Calculated properties

Q: What does r²SCAN give for cubic Au-Sn-Bi compound AuSnBi (110) [F4̄3m] (4.8 Å thin film)?
A: The DOS within ~0.2 eV of E_F is 0.434 states/eV per atom.

Q: What does HSE06 give for a neutral Au vacancy in Y2AuZn [P4/mmm] (32-atom cell, from the pure elements) (remark: doubtful: it includes the strain energy of another functional's geometry)?
A: The energy of formation is 2.3 eV.

Task: estimate the WC result for rhombohedral RhOsSrBaO₆ [R3].
Answer: magnetization M 0.3 μB per atom

Q: What does LAK give for a neutral francium vacancy in rhombohedral FrPbF₃ (francium lead fluoride) [R3c] (30-atom supercell) (remark: doubtful: the moment doesn't fit the electron count, so bands are partly filled on this k-mesh)?
A: The total magnetization of the cell is 0.556 Bohr magnetons and the largest atomic spin magnetic moment is 0.088 Bohr magnetons.

Task: estimate the rMS-RPBEl result for tetragonal Ti-Rh-Pd compound Ti₃Rh₂Pd (110) [P4/mmm] (8.2 Å thin film).
Answer: DOS within ~0.2 eV of E_F 1.094 states/eV per atom

Task: estimate the GGA-PBEsol result for a (001)-oriented slab of KHgSe (potassium mercury selenide) (thickness: approx. 7 Å, indexing: ordered cell, substitution: Cs for outermost K).
Answer: ionization energy 2.5 eV

Q: What does GGA-PBEsol give for Ca substituting for Mg (10-fold site) in BaMg8Al4 [I4/mmm] (1 in 32)?
A: The DOS within ~0.4 eV of E_F is 0.423 states/eV per atom.

Q: What does GGA-PBEsol give for manganese incorporated on the ruthenium sublattice in cubic Ru-Pd compound RuPd₇ [Fm3̄m] (1 out of 4) (remark: doubtful)?
A: The substitutional energy is -1.3 eV.

Q: What does GGA-PBEsol give for a neutral nickel vacancy (next to 6 Ga and 4 Ni) in monoclinic Sc-Ni-Ga compound ScNi₅Ga₇ [C2] (26-atom supercell) (remark: doubtful: the average over energy may be far from the value at the Fermi level itself, and can even change the other way)?
A: The DOS within ~0.4 eV of E_F is 0.518 states/eV per atom.

Task: estimate the LDA result for the (11-20) surface of Ti2Mo3 [R-3m] (6.6 Å film).
Answer: electron work function 5.0 eV

Task: estimate the r²SCAN result for Ga substituting for Zn in Ba2ZnAs2 [C2/c] (1 in 6) (remark: doubtful).
Answer: total magnetization of the cell 0.000 Bohr magnetons and largest atomic spin magnetic moment 0.000 Bohr magnetons

Q: What does HSE06 give for the (110) surface plane of tetragonal HgZnTe₂ (mercury zinc telluride) [I4̄2d] (11.1 Å thin film)?
A: The calculated band gap is 1.7 eV.

Q: What does HSE06 give for the (010) surface of MgZnS2 [Pmc21] (13.5 Å film)?
A: The calculated E_g^dir is 3.830 eV.

Q: What does SOGGA give for the (11-20) surface of CaSn2Te3 [P-3m1] (11.1 Å film) (remark: doubtful: it includes the strain energy of another functional's geometry)?
A: The surface energy γ is 0.5 J m⁻².

Task: estimate the GGA-PBEsol result for aluminum incorporated on the lead sublattice in hexagonal Zr₅Pb₃Sb (zirconium lead antimonide) [P6₃/mcm] (1 out of 12).
Answer: substitutional energy 0.0 eV

Task: estimate the r²SCAN result for cubic Li-Nb-Fe-Sn compound LiNbFeSn [F4̄3m].
Answer: heat of formation -0.1 eV atom⁻¹

Q: What does GGA-PBEsol give for a neutral Fe-on-Sb antisite in EuFe4Sb12 [Im-3] (34-atom cell) (remark: not the ground state; doubtful)?
A: The DOS within ~0.4 eV of E_F is 0.850 states/eV per atom, the spin polarisation of the electronic states near the Fermi level is 51.27 %, the total magnetization of the cell is 13.06 Bohr magnetons and the largest atomic spin magnetic moment is 6.828 Bohr magnetons.

Task: estimate the LDA result for tetragonal Rh-Ni compound Rh₃Ni₄ (001) [I4/mmm] (12.2 Å thin film).
Answer: DOS within ~0.2 eV of E_F 2.047 states/eV per atom, spin polarisation of the electronic states near the Fermi level -20.87 % and largest atomic spin magnetic moment 0.623 Bohr magnetons

Task: estimate the HSEsol result for monoclinic Bi₂Sc₃ZrLa₄Sb₂ [C2].
Answer: calculated band gap 0.0 eV

Q: What does r2SCAN+SOC give for a neutral palladium vacancy (12-fold site) in orthorhombic Pd₇BiAs₂ (palladium bismuth arsenide) [Fmmm] (30-atom simulation cell, with respect to the elemental phases) (remark: doubtful: it includes the strain energy of another functional's geometry)?
A: The energy of formation is 0.7 eV.

Q: What does rVV10 give for AuAs2OF11 [P1] (close pair)?
A: The DOS within ~0.4 eV of E_F is 0.088 states/eV per atom and the defect–defect interaction energy (negative if attractive) is 0.526 eV.

Q: What does LDA give for Cu2WSe4 [P-42m]?
A: The atomic volume is 23 Å³/atom.

Task: estimate the HISS result for AlN [Fm-3m].
Answer: calculated width of the largest electronic gap close to E_F 7.019 eV and calculated E_gap (HOMO-LUMO) 7.019 eV
When AlN (2H, P63mc) is measured, the band gap is 6.2 eV (300 K).

Task: estimate the HSE06 result for tetragonal V-Al compound V₄Al₅ (001) [I4/mmm] (3.5 Å thin film) (remark: doubtful: it includes the strain energy of another functional's geometry).
Answer: surface energy γ 2.0 J m⁻²